Computed values

Compound & Space group & Case & Method & Work function Φ [eV] \\
\hline
Ru-Ni-Cu compound Ru2Ni2Cu & I4/mmm, No. 139 & (110) facet, 5.5 Å film & BEEF-vdW & 5.01 \\